* clean TiN (100) facet, reaction [C5H9O2]* + MoO2Cl2 → Cl* + [C5H9O2]MoO2Cl* at a full inhibitor layer of pivalic acid (bound by tBuCOOH → C5H9O2* + ½ H2; 3.9 per nm²), in-plane cell area 1.78 nm², pressure of the gas 10 Pa: transition-state theory on optB88-vdW//r²SCAN+rVV10 (remark: not checked against measurements; from a constrained structure, not a true saddle; its electronic state is in doubt; the adsorbed precursor is ionized, so this holds only at about one per cell; the final products' energy is unknown; the reference layer relaxed to a lower form; with estimated vibrations) log10(r_net / s⁻¹) per site at 250 °C, competing reactions neglected -29.9, log10(r_net / s⁻¹) per site at 400 °C, competing reactions neglected -23.7, log10(r_net / s⁻¹) per site at 550 °C, competing reactions neglected -19.7
* amorphous Si3N4 film surface with NH2 and NH site densities of 4.3 and 4.3 nm⁻², respectively, reaction Mo(CO)6 → MoC6O6(NH2)* (in which the surface's Si-N bond parts, with what it took from the surface in brackets) at a full inhibitor layer of 1,2,4-triazole (bound by triazole + NH2* → C2H2N3* + NH3; 3.4 per nm²), less one molecule per cell,, in-plane cell area 1.16 nm², pressure of the gas 10 Pa: transition-state theory on rev-vdW-DF2//r²SCAN+rVV10 (remark: not checked against measurements; its edge-sharing tetrahedra may be unusually reactive; one patch of a glass that a learned potential made; the slab has a lower form; with estimated vibrations) log10(r_net / s⁻¹) per site at 150 °C, competing reactions neglected -18.5, log10(r_net / s⁻¹) per site at 250 °C, competing reactions neglected -15.0, log10(r_net / s⁻¹) per site at 350 °C, competing reactions neglected -12.8
* amorphous SiO2 surface with an OH density of 4.1 nm⁻², reaction O-[C2H6ClSi]* + MoO2Cl2 → O-MoOCl2(O[C2H6ClSi])* at a full inhibitor layer of dichlorodimethylsilane (bound by SiMe2Cl2 + H* → SiC2H6Cl* + HCl; 2.8 per nm²), less one molecule per cell,, in-plane cell area 1.45 nm², pressure of the gas 10 Pa: transition-state theory on r²SCAN+rVV10 (remark: not checked against measurements; an unconfirmed saddle; one patch of a glass that a learned potential made; the product can fall back, so it assumes a further step that takes 1 s; the slab has a lower form; with estimated vibrations) log10(r_net / s⁻¹) per site at 250 °C, competing reactions neglected -12.3, log10(r_net / s⁻¹) per site at 400 °C, competing reactions neglected -10.0, log10(r_net / s⁻¹) per site at 550 °C, competing reactions neglected -10.5
* bare Ru(0001), reaction CoCp(CO)2 → C7H4CoO2* + H* (by C-H scission; CoCp(CO)2 = dicarbonyl(cyclopentadienyl)cobalt), 1.01 nm² cell, gas at 10 Pa: transition-state theory on r²SCAN+rVV10 (remark: this method missed its lab check on sticking probabilities; a lower path may exist; assumes that the H is carried off; with estimated vibrations) log10(r_net / s⁻¹) per site at 150 °C, competing reactions neglected 4.3, log10(r_net / s⁻¹) per site at 250 °C, competing reactions neglected 4.2, log10(r_net / s⁻¹) per site at 350 °C, competing reactions neglected 4.2, log10(r_net / s⁻¹) per site at 450 °C, competing reactions neglected 4.2